Computed values

crystal & symmetry & case & theory & result \\
\hline
cubic barium tungsten fluoride BaWF$_{6}$ & Fm$\bar{3}$m & -2% uniaxial strain along [001] & SevenNet-l3i5 (machine-learned potential) & lowest optical phonon frequency at Γ (imaginary shown as negative) -44.79 cm-1 \\
rhombohedral platinum selenide PtSe & R3m & - & hybrid DFT (HSE06) & lowest optical phonon frequency at Γ (imaginary shown as negative) 80.96 cm-1 \\
monoclinic AlBrS & C2/m & - & r²SCAN+D3(BJ) & lowest optical phonon frequency at Γ (imaginary shown as negative) 45.65 cm-1 \\
Zr2TiSn & P4/mmm & - & SevenNet-l3i5 (machine-learned potential) & lowest optical phonon frequency at Γ (imaginary shown as negative) 111.4 cm-1 \\
rhombohedral calcium mercury chloride CaHgCl$_{2}$ & R$\bar{3}$m & +3.38% shear strain between [0001] and [11-20] & DFT (r2SCAN) & lowest optical phonon frequency at Γ (imaginary shown as negative) 14.22 cm-1; average electronic part of the relative permittivity 3.106; long-wavelength refractive index n$_{∞}$ averaged over polarisation directions 1.762 \\
orthorhombic beryllium mercury cadmium selenide BeHgCdSe$_{3}$ & Imm2 & - & DFT (PBEsol) & lowest optical phonon frequency at Γ (imaginary shown as negative) 24.08 cm-1 \\
ZnAl3 & I4/mmm & - & DFT (PBEsol) & lowest optical phonon frequency at Γ (imaginary shown as negative) 134.9 cm-1; e-ph resistivity at room temperature (I ∥ ab) 3.523 μΩ-cm; 300 K lattice-scattering resistivity along c 3.772 μΩ-cm; EPC constant λ 0.494; electronic mean free path at room temperature 16.01 nm \\
RuPt & P4/mmm & +6.75% shear strain between [100] and [001] & DFT (r2SCAN) & lowest optical phonon frequency at Γ (imaginary shown as negative) 124.3 cm-1 \\